Within dielectric-dependent range-separated hybrid r2SCAN, (Mo_Se–V_Se) pair, both in one Se plane, in free-standing trigonal-prismatic (2H) monolayer MoSe2 (remark: such values missed their lab check) is found to have a transition level above valence band (+1/0) of 0.67 eV, a transition level below conduction band (+1/0) of 1.77 eV, a transition level relative to the vacuum level (+1/0) of -5.32 eV, a transition level above valence band (0/-1) of 1.67 eV, a transition level below conduction band (0/-1) of 0.77 eV and a transition level relative to the vacuum level (0/-1) of -4.32 eV.

O interstitial in amorphous In-Ga-O (In:Ga = 1:2) (at a site where it rests at charge 0 as a peroxide ion, with O bonded to Ga at 1.82 Å, and O bonded to Ga at 1.81 Å, Ga at 2.22 Å) was studied in HSE06 (relaxed in HSE06) (remark: a learned potential made the glass; not checked against measurements, and a related check on crystals missed; one site in one model; includes a lasting rearrangement of the glass), where its transition level above valence band (0/-2) equals 1.40 eV.

Within HSE, the Si_{O} defect in C-type Dy2O3 (remark: an unsure finite-size correction; a charge may not be stable; the host's gap may be too narrow; 4f levels left out) is found to have a transition level above valence band (+6/+5) of 1.99 eV and a transition level below conduction band (+6/+5) of 3.48 eV.

The Pd_{C} defect in cubic diamond (C) was studied in HSE (remark: less sure for a partly filled d or f shell; the host's gap may be too narrow), where its transition level above valence band (+2/+1) equals 1.00 eV, its transition level below conduction band (+2/+1) equals 4.30 eV, its transition level above valence band (+1/0) equals 2.27 eV, its transition level below conduction band (+1/0) equals 3.03 eV, its transition level above valence band (0/-1) equals 3.38 eV and its transition level below conduction band (0/-1) equals 1.92 eV.

The Li_{Ga}-Li_{Ga} complex in β-Ga2O3 (minimum-energy configuration at every charge state) was studied in r²SCAN (remark: not checked against measurements), where its transition level above valence band (0/-1) equals 0.88 eV, its pressure coefficient of the transition level's height above the valence band (0/-1) equals -8 meV/GPa and its pressure coefficient of the transition level's depth below the conduction band (0/-1) equals 53 meV/GPa.

The Mo_{i} defect in 4H-SiC (μ_tot(q = +2) = 2 μB, μ_tot(q = +1) = 1 μB) was studied in HSE (remark: the spin is unsure), where its transition level above valence band (+2/+1) equals 0.87 eV and its transition level below conduction band (+2/+1) equals 2.27 eV.

The Cr_{i} defect in rutile (TiO2) was studied in HSE (remark: a lower state may be missing; less sure for a partly filled d or f shell; an unsure finite-size correction; the host's gap is unsure; this method missed its lab check), where its transition level above valence band (+6/+4) equals 0.71 eV and its transition level below conduction band (+6/+4) equals 2.69 eV.

Within HSE, In-for-Bi substitution in a freestanding monolayer of BiOCl (remark: no stable state was found at the charge between them; such values missed their lab check) is found to have a transition level above valence band (+2/0) of 0.32 eV, a transition level below conduction band (+2/0) of 3.45 eV and a transition level relative to the vacuum level (+2/0) of -7.86 eV.

the SH-on-Se defect in unsupported monolayer InSe was studied in rev-vdW-DF2 (remark: a shallow level, mostly set by the cell's size; depends on the cell's size; one charge is never the lowest in HSE06 (negative U); such values missed their lab check), where its transition level above valence band (+1/0) equals 1.54 eV, its transition level below conduction band (+1/0) equals -0.08 eV and its transition level relative to the vacuum level (+1/0) equals -4.62 eV.

The Ir_{Ta} defect in B-Ta2O5 (C2/c, #15) was studied in HSE (remark: spin-orbit coupling matters here, and is left out; less sure for a partly filled d or f shell; a charge may not be stable; the carriers may be the host's own; the host's gap is unsure), where its transition level above valence band (+4/+3) equals 0.20 eV and its transition level below conduction band (+4/+3) equals 4.56 eV.

S on O's site in HfZrO4 (P21) (an ordered alloy, on the 2a site with 2 Zr + 1 Hf + 1 O neighbours at a mean 2.21 Å) was studied in r2SCAN with HSE06 band edges (remark: the host's gap may be too narrow), where its transition level above valence band (+2/0) equals 1.84 eV and its transition level below conduction band (+2/0) equals 3.87 eV.

a double sulfur vacancy on neighbouring sites of one atomic plane in unsupported monolayer GaS was studied in r2SCAN+rVV10 + spin-orbit coupling (remark: such values missed their lab check), where its transition level above valence band (0/-1) equals 1.67 eV, its transition level below conduction band (0/-1) equals 1.13 eV, its transition level relative to the vacuum level (0/-1) equals -4.82 eV, its transition level above valence band (-1/-2) equals 2.72 eV, its transition level below conduction band (-1/-2) equals 0.09 eV and its transition level relative to the vacuum level (-1/-2) equals -3.77 eV.

Within r2SCAN+rVV10 + spin-orbit coupling, Ti interstitial inside the layer of free-standing monolayer 2H-MoS2 (remark: such values missed their lab check) is found to have a transition level above valence band (-1/-2) of 2.27 eV, a transition level below conduction band (-1/-2) of -0.54 eV and a transition level relative to the vacuum level (-1/-2) of -3.86 eV.

Experimentally, Si (Fd-3m) has a defect level above the valence band of 0.28 eV (for Mo, donor, interstitial, activation energy) and a defect level above the valence band of 0.28 eV (for Mo, donor, interstitial). The Mo_{i} defect in Si-I (μ_tot(q = +1) = 1 μB, μ_tot(q = 0) = 0 μB) was studied in DD-r2SCAN, where its transition level above valence band (+1/0) equals 0.28 eV and its transition level below conduction band (+1/0) equals 0.87 eV.

Au on Mg's site in MgO (Fm-3m) was studied in r2SCAN with HSE06 band edges (remark: spin-orbit coupling matters here, and is left out; less sure for a partly filled d or f shell; an unsure finite-size correction; the host's gap may be too narrow; this method missed its lab check), where its transition level above valence band (+3/+2) equals 0.83 eV and its transition level below conduction band (+3/+2) equals 5.71 eV.

The Pb_{Al} defect in α-Al2O3 (R-3c, #167) was studied in G0W0@r2SCAN + r2SCAN relaxation energies (remark: spin-orbit coupling matters here, and is left out; the host's gap may be too narrow; not converged with the cell's size; not checked against measurements), where its transition level above valence band (+1/0) equals 4.71 eV and its transition level above valence band (0/-1) equals 4.90 eV.

The Sn_{Hf} defect in m-HfO2 (μ_tot(q = +1) = 1 μB, μ_tot(q = 0) = 0 μB) was studied in HISS (remark: the host itself traps this carrier about as well; this method missed its lab check), where its transition level above valence band (+1/0) equals 0.67 eV and its transition level below conduction band (+1/0) equals 5.91 eV.

The Pd_{Si} defect in zinc-blende Si0.5Ge0.5 (chemically ordered alloy, total spin moment of 1 μ_B in the -1 charge state and 0 μ_B in the -2 charge state) was studied in HSE (remark: the spin is unsure), where its transition level above valence band (-1/-2) equals 1.05 eV and its transition level below conduction band (-1/-2) equals 0.04 eV.

Mn on W's site beside a vacancy of Se in free-standing monolayer 2H-WSe2 was studied in r2SCAN+rVV10 + spin-orbit coupling (remark: such values missed their lab check), where its transition level above valence band (+1/0) equals -0.27 eV, its transition level below conduction band (+1/0) equals 1.68 eV, its transition level relative to the vacuum level (+1/0) equals -5.36 eV, its transition level above valence band (0/-1) equals 0.95 eV, its transition level below conduction band (0/-1) equals 0.46 eV and its transition level relative to the vacuum level (0/-1) equals -4.14 eV.

Mg on Al's site in AlSb (F-43m) was studied in HSE (remark: spin-orbit coupling matters here, and is left out; may be too deep; not checked against measurements), where its transition level above valence band (0/-1) equals 0.19 eV and its transition level below conduction band (0/-1) equals 1.57 eV.

The H_{i} defect in O6 Pb2 Ti1 Zr1 (R3m, #160) was studied in HSE (remark: a lower state may be missing; a charge may not be stable; the host's gap is unsure), where its transition level above valence band (+1/0) equals 3.26 eV, its transition level below conduction band (+1/0) equals 0.67 eV, its transition level above valence band (0/-1) equals 3.30 eV and its transition level below conduction band (0/-1) equals 0.63 eV.

Within r2SCAN with HSE06 band edges, the Ta_{Sc} defect in ordered Sc0.125Al0.875N (Cm, #8) (ordered phase of the alloy) (remark: spin-orbit coupling matters here, and is left out; less sure for a partly filled d or f shell; the host's gap may be too narrow) is found to have a transition level above valence band (+2/+1) of 3.73 eV, a transition level below conduction band (+2/+1) of 1.62 eV, a transition level above valence band (+1/0) of 4.33 eV, a transition level below conduction band (+1/0) of 1.01 eV, a transition level above valence band (0/-1) of 5.10 eV and a transition level below conduction band (0/-1) of 0.25 eV.

The H_{O} defect in cuprite (Cu2O) was studied in G0W0@r2SCAN + r2SCAN relaxation energies (remark: spin-orbit coupling matters here, and is left out; the carriers probably lie mostly on the host's atoms; a doubtful quasiparticle; not converged with the cell's size; not checked against measurements), where its transition level above valence band (0/-1) equals 1.36 eV.

Within r2SCAN+rVV10 with HSE06 band edges, the B_{i} defect in rhombohedral Sb2Te3 (remark: an unsure finite-size correction; a charge may not be stable; a lower state may be missing; spin-orbit coupling matters here, and is left out; this method missed its lab check) is found to have a transition level above valence band (+3/+1) of 0.08 eV and a transition level below conduction band (+3/+1) of 0.35 eV.

The Nb_{In} defect in bixbyite In2O3 (Ia-3, #206) (substitutional on Wyckoff letter d (multiplicity 24), surrounded by 6 oxygen atoms averaging 2.19 Å away) was studied in DD-RSH-CAM + a hydrogenic model with r2SCAN's band mass (remark: less sure for a partly filled d or f shell; the host's gap may be too wide), where its transition level above valence band (+2/+1) equals 3.58 eV, its transition level below conduction band (+2/+1) equals 0.10 eV, its transition level above valence band (+1/0) equals 3.65 eV and its transition level below conduction band (+1/0) equals 0.03 eV.

Within HSE, the As_{Si}-F_{O} complex in quartz (SiO2) (P3_221, #154) (minimum-energy configuration at every charge state) (remark: not checked against measurements) is found to have a transition level above valence band (0/-2) of 6.99 eV.

Within G0W0@r2SCAN + r2SCAN relaxation energies, the Ru_{B} defect in Al7 B1 N8 (Cm, #8) (ordered phase of the alloy) (remark: less sure for a partly filled d or f shell; the host's gap may be too narrow; not converged with the cell's size; not checked against measurements) is found to have a transition level above valence band (+2/+1) of 1.11 eV and a transition level above valence band (+1/0) of 2.63 eV.

The Al_{i} defect in quartz-type GeO2 was studied in r2SCAN with HSE06 band edges (remark: a lower state may be missing; an unsure finite-size correction; the host's gap may be too narrow; the carriers probably lie mostly on the host's atoms), where its transition level above valence band (+3/+1) equals 2.78 eV and its transition level below conduction band (+3/+1) equals 2.71 eV.

Within DD-RSH-CAM, the Cr_{i} defect in zinc-blende BP (remark: a lower state may be missing; less sure for a partly filled d or f shell; this method missed its lab check) is found to have a transition level above valence band (+1/0) of 1.40 eV and a transition level below conduction band (+1/0) of 0.55 eV.

Sn on Ga's site next to a vacancy of Ga in wurtzite GaN (P63mc) (net spin 1 μB at charge -1 and 0 μB at charge -2) was studied in HSE, where its transition level above valence band (-1/-2) equals 1.91 eV and its transition level below conduction band (-1/-2) equals 1.30 eV.

The Hf_{Ga} defect in zinc-blende GaP (F-43m, #216) was studied in r2SCAN with HSE06 band edges + a polaron self-interaction correction (remark: spin-orbit coupling matters here, and is left out; less sure for a partly filled d or f shell; a charge may not be stable; this method missed its lab check), where its transition level above valence band (+1/0) equals 1.49 eV and its transition level below conduction band (+1/0) equals 0.77 eV.

Within HSE, As on Se's site in Ge4Se3S (P-1) (an ordered alloy, on the 2i site with 3 Ge neighbours at a mean 2.57 Å) (remark: may be too deep; not checked against measurements) is found to have a transition level above valence band (0/-1) of 0.16 eV and a transition level below conduction band (0/-1) of 1.30 eV.